DFT results

At the RPBE level, Ga diffusion in bulk fcc Ir (remark: the same calculation in r2SCAN missed its lab check) shows a substitutional gallium energy relative to the most stable gallium state there of 0.00 eV and an energy of substitutional Ga paired with an Ir-site vacancy, relative to the lowest-energy Ga state there of 1.43 eV.